At the r²SCAN level, TiTaWMo (space group Pm) shows a ΔE<sub>f</sub> of -0.1 eV/atom.

At the LDA level, Cu5ZnSe (space group P4/mmm) shows a ΔE<sub>f</sub> of 0.0 eV/atom.

At the r²SCAN level, tetragonal Al<sub>3</sub>BN<sub>2</sub>P<sub>2</sub> (space group P-4m2) shows a ΔE<sub>f</sub> of -0.9 eV/atom.

At the MS-PBEl level, NiSnSb (space group Pmn21) (remark: doubtful: it includes the strain energy of another functional's geometry) shows a ΔE<sub>f</sub> of -0.2 eV/atom.

At the r2SCAN+rVV10 level, cubic Co<sub>4</sub>TiSc (space group F-43m) shows a ΔE<sub>f</sub> of -0.1 eV/atom.

At the r²SCAN level, triclinic GaAlAg<sub>2</sub>SSe<sub>3</sub> (space group P1) shows a ΔE<sub>f</sub> of -0.7 eV/atom.

According to MS-B86bl, cubic VCo (space group Pm-3m) has a ΔE<sub>f</sub> of -0.2 eV/atom.

According to r²SCAN, Ti2NbAu (space group Fm-3m) has a ΔE<sub>f</sub> of -0.2 eV/atom.

At the MACE-MPA-0 (machine-learned potential) level, hexagonal ZnCu<sub>3</sub> (space group P-6m2) shows a ΔE<sub>f</sub> of 0.0 eV/atom. In the lab, ZnCu3 (phase not stated) shows a formation enthalpy of -30.1 kJ/mol, or -0.0781 eV/atom (298 K).

According to r2SCAN+rVV10, TaRuCo (space group P63/mmc) has a ΔE<sub>f</sub> of -0.2 eV/atom.

According to PBEsol, Mg3ZnHg2O6 (space group Pm) has a ΔE<sub>f</sub> of -1.7 eV/atom.

At the PBEsol level, tetragonal Al<sub>2</sub>AuNb (space group P4/mmm) shows a ΔE<sub>f</sub> of -0.3 eV/atom.

At the r²SCAN level, tetragonal GaHg<sub>2</sub>Ca<sub>3</sub> (space group P4/mmm) shows a ΔE<sub>f</sub> of -0.6 eV/atom.

At the RPA@r2SCAN level, trigonal AlAgSe<sub>2</sub> (space group P3m1) shows a ΔE<sub>f</sub> of -0.7 eV/atom.

According to revTPSS, cubic PdAu<sub>4</sub>La (space group F-43m) has a ΔE<sub>f</sub> of -0.5 eV/atom.

According to LDA, cubic InIrBe<sub>4</sub> (space group F-43m) has a ΔE<sub>f</sub> of -0.3 eV/atom.

According to WC, monoclinic InLiMg<sub>2</sub>Se<sub>4</sub> (space group Cm) has a ΔE<sub>f</sub> of -1.0 eV/atom.

At the rev-vdW-DF2 level, triclinic AlInAg<sub>2</sub>S<sub>2</sub>Se<sub>2</sub> (space group P1) shows a ΔE<sub>f</sub> of -0.6 eV/atom.

At the LDA level, Al2SiTe (space group I-42d) shows a ΔE<sub>f</sub> of -0.1 eV/atom.

At the LAK level, Ti2Ru3Ni (space group R-3m) (remark: doubtful: it includes the strain energy of another functional's geometry) shows a ΔE<sub>f</sub> of -0.2 eV/atom.

At the r²SCAN level, BaLaNi2P2 (space group P-3m1) shows a ΔE<sub>f</sub> of -1.1 eV/atom.

At the PET-MAD-S 1.6 (machine-learned potential) level, Ag2HgSnSe4 (space group I-42m) shows a ΔE<sub>f</sub> of -0.3 eV/atom.

At the r2SCAN+SOC level, Fr3Cs3H2Br4 (space group C2/m) (remark: doubtful: it includes the strain energy of another functional's geometry) shows a ΔE<sub>f</sub> of -1.4 eV/atom.

At the PET-MAD-S 1.6 (machine-learned potential) level, tetragonal GaIn<sub>5</sub>P<sub>6</sub> (space group P-4m2) shows a ΔE<sub>f</sub> of -0.4 eV/atom.

At the SG4 level, cubic PtMoNb<sub>6</sub> (space group Pm-3) shows a ΔE<sub>f</sub> of -0.2 eV/atom.

At the rev-vdW-DF2 level, HfMoPt4 (space group Pmmm) (remark: doubtful: it includes the strain energy of another functional's geometry) shows a ΔE<sub>f</sub> of -0.7 eV/atom.

At the LDA level, V2CGa (space group P63/mmc) (remark: doubtful: it includes the strain energy of another functional's geometry) shows a ΔE<sub>f</sub> of -0.6 eV/atom.

According to PET-OMAD-S (machine-learned potential), tetragonal TlKSe<sub>2</sub> (space group I4/mcm) has a ΔE<sub>f</sub> of -0.6 eV/atom.

According to HSE06, rhombohedral MoVC<sub>2</sub> (space group R3m) has a ΔE<sub>f</sub> of -0.3 eV/atom.

At the optPBE-vdW level, CaTiPt2Ge (space group I-4m2) shows a ΔE<sub>f</sub> of -0.9 eV/atom.

At the LDA level, monoclinic SnSrS<sub>2</sub> (space group Cm) (remark: doubtful: it includes the strain energy of another functional's geometry) shows a ΔE<sub>f</sub> of -1.4 eV/atom.

At the rSCAN level, PtSi3C3Sn (space group Pm) (remark: doubtful: it includes the strain energy of another functional's geometry) shows a ΔE<sub>f</sub> of 0.1 eV/atom.